We ran r2SCAN+rVV10 on the reaction GeH2(g) + H* → GeH3* (insertion in a surface bond) at a surface Ge atom next to Si on H-terminated Si(001)-(2×1) (2.36 nm² cell) and found that its length of the new Ge-Ge bond in the product is 2.42 Å and its length of the new Ge-H bond in the product is 1.53 Å.

We ran r2SCAN+rVV10 on an Al_Hf + V_O complex at the (010)-plane 180° domain wall in Pca2₁ orthorhombic HfO2 (with the tetragonal pattern reversed and the polar layers in register, which is locally Pbca, charge +1, defect at (0, 0, 0) and (-0.25, -0.25, 0.25) of the non-polar parent's cell, 3-fold O site, one defect per 53 Å² of wall, wall moving with oxygen crossing the cation plane) (remark: not checked against measurements; the wall slides freely from some places; a lower path may be missing; uncorrected for its images' field, which can attract the wall) and found that its highest overall climb for the wall to pass the defect (easier direction) is 1.037 eV and its highest overall climb for the wall to pass the defect (harder direction) is 1.069 eV.

We ran ωB97M-V//ωB97X-D3(BJ) on the gas-phase ion-pair formation e⁻ + GaH3(NHMe2) → GaH2(NHMe2)⁺ + H⁻ + e⁻ (remark: not checked against measurements) and found that its thermochemical threshold energy at 0 K is 8.14 eV.

When a substitutional nitrogen impurity (N_O) in amorphous In-Ga-Zn-O of composition In:Ga:Zn = 1:1:4 (at an O site originally bonded to Ga at 1.84 Å, Zn at 1.99 Å, In at 2.18 Å, Zn at 2.25 Å) is calculated with HISS (remark: a learned potential made the glass; not checked against measurements, and a related check on crystals missed; one site in one model), the transition level below conduction band (+1/-1) is 1.63 eV and the transition level above valence band (+1/-1) is 1.58 eV.

We ran r2SCAN with semicore states on an O atom (bonded to 1 In and 3 Zn at 2.00 to 2.17 Å) in amorphous In-Ga-Zn oxide (In:Ga:Zn = 5:1:6) (defect-free, quenched sample 2) (remark: such values missed their lab check; a learned potential made the glass) and found that its quadrupole coupling C_Q of ¹⁷O is 1.85 MHz.

When one Ir atom on free-standing monolayer 1H-WSe2 with one Se vacancy in the upper face (where it lands from above, in a periodic sheet of 80 atoms) is calculated with r2SCAN+rVV10, the highest filled level relative to the vacuum (on the atom's side) is -4.98 eV and the lowest empty level relative to the vacuum (on the atom's side) is -4.56 eV.

When a substitutional B impurity next to a substitutional Te impurity in diamond cubic elemental silicon (Fd-3m, #227) (charge +1, atom: Te with 1 B at 2.40 Å and 3 Si at 2.63 Å, part of the defect) is calculated with PBEsol ΔSCF on r2SCAN geometries (remark: such values missed their lab check, which had only other elements; one k-point can split like atoms by about 0.3 eV), the core-level Te 3d binding-energy shift (relative to Te on Si's site at charge +2) is -0.28 eV.

We ran HSE06 on r2SCAN geometries on an O atom (bonded to 1 In, 1 Ga and 2 Zn; 3.90 Å from the defect) at an O vacancy holding one H (charge -1; as H on metal; the missing O was bonded to 3 Ga; nearest metals Ga at 1.9 Å, Ga at 2.4 Å, Ga at 2.5 Å, Ga at 2.7 Å and Zn at 3.4 Å) in non-crystalline InGaZnO4 formed by cooling at 3 kelvin per picosecond (remark: such values missed their lab check; a learned potential made the glass; it may ionize in a larger cell; metals trap two of the electrons, and in HSE06 such forms are almost never as stable as charge +1) and found that its quadrupole coupling C_Q of ¹⁷O is -2.47 MHz.

We ran DD-PBE0 on HSE06 geometries on C on O's site in beta-Ga2O3 (C2/m) (charge +3, spin 1/2, on the O site with 3 Ga at a mean 1.91 Å, about C1 symmetry, nucleus: Ga with 4 O at 1.79 to 1.94 Å, 2.67 Å from the atom with the most spin) (remark: this charge is never the stable one; the isotropic part lacks core polarization) and found that its isotropic ⁶⁹Ga hyperfine coupling a is 75.6 MHz and its axial ⁶⁹Ga hyperfine coupling b (A∥ = a + 2b) is 4.70 MHz.

When gaseous CuFCl⁺ (triplet, cation of: chlorofluorocopper) is calculated with B2GP-PLYP-D3(BJ)//ωB97X-D3(BJ) (remark: the singlet is spin-contaminated, so the true gap is probably about twice this; a ground state's spin is unsure), the electronic energy of the singlet relative to the triplet is 0.02 eV.

We ran r2SCAN on PBEsol geometries on chemical (antisite) disorder in ruthenium monosilicide (Pm-3m, #221) (long-range order parameter 0.91, where 1 is ordered and 0 random) and found that its density of states at the Fermi level is 0.19 states/(eV atom) and its energy above the perfect crystal is 0.132 eV/atom.

When HCl + O → OH + Cl (all species adsorbed on Si-terminated IrSi(011), unit cell with b < a < c) is calculated with optB88-vdW//rev-vdW-DF2 (remark: the same calculation in rev-vdW-DF2 missed its lab check), the activation barrier from the separately adsorbed reactants is 0.14 eV.